Task: estimate the DFT (r2SCAN) result for monoclinic Y2Ni2In3 (#12).
Answer: free-carrier plasma frequency 3.74 eV, rms band velocity at the Fermi level 3.74 ×10⁵ m/s, interconnect figure of merit ρλ 14.6 ×10⁻¹⁶ Ω m², ω_p,min 3.47 eV, maximum plasma frequency 3.95 eV and ρλ product along the best axis 13.5 ×10⁻¹⁶ Ω m²

Task: estimate the DFT (r2SCAN) result for Pt2Si (I4/mmm).
Answer: free-carrier plasma frequency 7.36 eV, rms band velocity at the Fermi level 11.6 ×10⁵ m/s, interconnect figure of merit ρλ 10.9 ×10⁻¹⁶ Ω m², ω_p,min 6.21 eV, maximum plasma frequency 9.22 eV and ρλ product along the best axis 6.42 ×10⁻¹⁶ Ω m²

Q: What does DFT (r2SCAN) give for orthorhombic BaNiSn2 (#65)?
A: The free-carrier plasma frequency is 4.03 eV, the rms band velocity at the Fermi level is 5.35 ×10⁵ m/s, the interconnect figure of merit ρλ is 16.7 ×10⁻¹⁶ Ω m², the ω_p,min is 1.82 eV, the maximum plasma frequency is 4.88 eV and the ρλ product along the best axis is 11.8 ×10⁻¹⁶ Ω m².

Task: estimate the DFT (r2SCAN) result for ZrNi9Zn2 (P4/mmm).
Answer: free-carrier plasma frequency 3.38 eV, rms band velocity at the Fermi level 2.90 ×10⁵ m/s, interconnect figure of merit ρλ 15.2 ×10⁻¹⁶ Ω m², ω_p,min 2.37 eV, maximum plasma frequency 3.78 eV and ρλ product along the best axis 11.9 ×10⁻¹⁶ Ω m²

Q: What does DFT (r2SCAN) give for tetragonal Ba2Pt3AuZn4 (#115)?
A: The free-carrier plasma frequency is 3.96 eV, the rms band velocity at the Fermi level is 6.33 ×10⁵ m/s, the interconnect figure of merit ρλ is 21.1 ×10⁻¹⁶ Ω m², the ω_p,min is 2.75 eV, the maximum plasma frequency is 4.44 eV and the ρλ product along the best axis is 17.0 ×10⁻¹⁶ Ω m².

Task: estimate the DFT (r2SCAN) result for CaNi9Si3 (C2/m).
Answer: free-carrier plasma frequency 3.08 eV, rms band velocity at the Fermi level 2.81 ×10⁵ m/s, interconnect figure of merit ρλ 15.8 ×10⁻¹⁶ Ω m², ω_p,min 2.69 eV, maximum plasma frequency 3.35 eV and ρλ product along the best axis 14.1 ×10⁻¹⁶ Ω m²

Task: estimate the DFT (r2SCAN) result for Sc2RhCuIn4 (Amm2).
Answer: free-carrier plasma frequency 3.52 eV, rms band velocity at the Fermi level 4.86 ×10⁵ m/s, interconnect figure of merit ρλ 20.5 ×10⁻¹⁶ Ω m², ω_p,min 2.57 eV, maximum plasma frequency 4.36 eV and ρλ product along the best axis 13.7 ×10⁻¹⁶ Ω m²

Q: What does DFT (r2SCAN) give for tetragonal CaY5Ag4 (#123)?
A: The free-carrier plasma frequency is 3.33 eV, the rms band velocity at the Fermi level is 3.98 ×10⁵ m/s, the interconnect figure of merit ρλ is 19.4 ×10⁻¹⁶ Ω m², the ω_p,min is 2.07 eV, the maximum plasma frequency is 3.81 eV and the ρλ product along the best axis is 15.1 ×10⁻¹⁶ Ω m².